DFT results

Task: estimate the DFT (r2SCAN) result for GaRu3NiY4 (Cm, No. 8).
Answer: mean Ni–neighbor distance (2 nearest neighbors) 2.423 angstrom and mean Ru–neighbor distance (2 nearest neighbors) 2.517 angstrom

Task: estimate the DFT (r2SCAN) result for Pd5NiC2 (C2, No. 5).
Answer: mean Ni–neighbor distance (2 nearest neighbors) 1.861 angstrom and mean Pd–neighbor distance (2 nearest neighbors) 2.068 angstrom